{"compound": "Fe2CrGe", "space_group": "F-43m", "method": "r²SCAN", "net magnetization [T]": 0.46, "P(E_F) [%]": 47}
{"compound": "ZrRh4Zn2Ge", "space_group": "P4/mmm", "method": "r²SCAN", "zz component of the Ge electric-field-gradient tensor in its principal axis system [×10²¹ V/m²]": -1.02, "electric field gradient asymmetry η at the germanium nucleus": 0.00, "magnitude of the Ge quadrupole coupling constant [MHz]": 4.82, "highest ν_NQR(Ge) [MHz]": 0.803}
{"compound": "Zr4CON2", "space_group": "P2/m", "method": "r²SCAN", "elastic modulus c44 [GPa]": 159, "elastic modulus c55 [GPa]": 160, "elastic modulus c66 [GPa]": 140, "elastic modulus c15 [GPa]": -35.4, "elastic modulus c25 [GPa]": 34.9, "elastic modulus c35 [GPa]": 1.0}
{"compound": "Rb3BiSb2O6", "space_group": "P-3m1", "system": "121Sb Mössbauer spectrum", "method": "r²SCAN", "Sb Mössbauer isomer shift with respect to InSb [mm/s]": 0.23, "Sb quadrupole coupling constant [mm/s]": 12.19, "zz component of the Sb electric-field-gradient tensor in its principal axis system [×10²¹ V/m²]": -27.8, "electric field gradient asymmetry η at the antimony nucleus": 0.00}